compound, symmetry, case, method, remark, result, lab value
2H-WSe2, P6_3/mmc, "neutral interstitial Cu (Cu(i)), 24-atom cell", DFT (LDA), -, calculated largest energy gap near the Fermi level 0.453 eV; calculated HOMO-LUMO energy gap ΔE_HL 0.000 eV, "undoped WSe2 (P63/mmc): band gap = 1.16 eV (single crystal, indirect, photocurrent spectroscopy)"
ordered Ge0.5SiSn0.5C, P3m1, "substitutional B on the C site (B(C)) (next to 3 Si and 1 Sn), 1 in 8", r2SCAN+D3(BJ), doubtful: it includes the strain energy of another functional's geometry, energy of substitution -1.41 eV, -
La3YO6, P3m1, "neutral O vacancy (V(O)) (site 6 of 6), 30-atom cell, from the pure elements", DFT-PBE, doubtful: it includes the strain energy of another functional's geometry, E_f 6.38 eV, -
Al5P3As2, R3m, "(11-20) surface, 5.9 Å film", HSEsol, "doubtful: the step to a band edge, which was taken from another method's bands, may not hold here", calculated E_g (direct) 0.915 eV, -
NbMo3S8, Pmm2, "substitutional In on the Mo site (In(Mo)) (site 1 of 3), 1 in 6", PBE+D3(BJ), -, cell length a 3.260 Å; lattice parameter b 11.85 Å; length of lattice vector c 5.651 Å; mean dopant–neighbour distance over the 6 closest atoms 2.564 Å; relative change in volume per atom 3.856 %, -
Mo2SSe3, P-6m2, "I substituting for Se (site 1 of 3), 5.56% I", PBE+D3(BJ), -, cell length a 3.248 Å; length of lattice vector c 25.32 Å; mean dopant–neighbour distance over the 3 closest atoms 2.754 Å; relative change in volume per atom 0.969 %, -
La2O3, P6/mmm, "neutral La vacancy, under +2% of biaxial strain in the (0001) plane, 30-atom cell", PBE+D3(BJ), "doubtful: the moment doesn't fit the electron count, so bands are partly filled on this k-mesh", total spin moment m_s of the cell 2.502 Bohr magnetons; maximum spin magnetic moment on a single atom 0.213 Bohr magnetons, -
Hf3S4Se2, C2/m, -, PET-OMat-S+D3(BJ) (machine-learned potential), -, formation energy from the elements -1.58 eV/atom, -